## zinc-blende AlAs, -1.5% biaxial strain in the (001) plane
CHGNet 0.3.0+D3(BJ) (machine-learned potential) results
energy relative to the unstrained cell: -0.864 meV/atom
mean in-plane stress, positive in tension: 0.057 GPa

## monoclinic HfPtS2Se2 [#10], +1.12% shear strain between [001] and [010]
PBE+D3(BJ) results
calculated band gap: 0.43 eV

## SbNbO4 [Pnna]
GGA-PBEsol results
highest zone-centre vibration of the computed cell: 891.3 cm⁻¹

## orthorhombic strontium zirconium oxide SrZrO3 [#38]
GGA-PBE results
calculated band gap: 3.47 eV